{"compound": "calcium zinc lead arsenide (CaZnPbAs2)", "space_group": "R-3m", "method": "HSE06 hybrid DFT", "calculated smallest direct gap [eV]": 0.39}
{"compound": "copper scandium oxide (Cu2Sc2O5)", "space_group": "Pna2_1", "system": "(110) surface plane", "method": "r2SCAN meta-GGA", "ionization potential [eV]": 4.49}
{"compound": "cesium copper palladium chloride (Cs2CuPdCl5)", "space_group": "P4/mmm", "method": "r2SCAN meta-GGA", "theoretical density [g/cc]": 4.12, "decomposition energy ΔE_d (compound minus competing phases) [meV/atom]": 29, "energy of cohesion [eV atom⁻¹]": 3.16}
{"compound": "barium bismuth oxide (Ba7Bi2O12)", "space_group": "R32", "method": "the study of doping limits (r2SCAN+rVV10, against HSE06's band edges)", "E_C − E_F at the n-type doping limit [eV]": 0.42}
{"compound": "monoclinic HfO2", "space_group": "P2_1/c", "method": "the study of doping limits (r2SCAN, against HSE06's band edges)", "E_C − E_F at the n-type doping limit [eV]": -0.11, "E_F − E_V at the p-type doping limit [eV]": 0.92}
{"compound": "Cu2ZnSiSe2S2", "space_group": "P-4c2", "method": "r2SCANh", "calculated electronic band gap [eV]": 1.87}
{"compound": "Al(SO4)F", "space_group": "P-1", "system": "neutral O vacancy", "method": "r2SCAN with the RPA's correction", "O vacancy formation energy with RPA correction [eV]": 3.21}
{"compound": "CsRh4Pd6Zn4As4", "space_group": "I4/mmm", "method": "r2SCAN+rVV10", "volume per atom [Å³ per atom]": 17.1}
{"compound": "BeZnSi2As4", "space_group": "Pc", "method": "HSE06 hybrid DFT", "calculated smallest direct gap [eV]": 1.55}
{"compound": "Co-Ir-Zn compound Co8Ir15Zn9", "space_group": "P3m1", "method": "r2SCAN meta-GGA", "ΔE_f [eV atom⁻¹]": -0.09}
{"compound": "SrCaHf2O6", "space_group": "Pmc21", "system": "(011) surface", "method": "r2SCAN+rVV10", "surface formation energy [J/m2]": 1.54}
{"compound": "potassium gallium telluride (K22Ga6Te7)", "space_group": "Fm-3m", "method": "HSE06 hybrid DFT", "calculated electronic band gap [eV]": 0.00}
{"compound": "Be(NO3)2", "space_group": "I-42d", "system": "(100) surface", "method": "r2SCAN+rVV10", "surface formation energy [J/m2]": 0.23}
{"compound": "ZnGaPS", "space_group": "Pmn2_1", "system": "Cu-for-Zn substitution", "method": "r2SCAN, against HSE06's band edges", "Cu acceptor ionization energy [eV]": 0.73, "deepest defect transition level, from the nearer of the VBM and CBM [eV]": 0.73}
{"compound": "scandium copper silicide (ScCu2Si2)", "space_group": "I4/mmm", "method": "DFT-LDA", "bulk elastic modulus [GPa]": 144}
{"compound": "strontium titanium oxide (SrTi2O5)", "space_group": "Pbam", "method": "r2SCAN meta-GGA", "shear modulus [GPa]": 70.9, "elastic modulus (E) [GPa]": 183}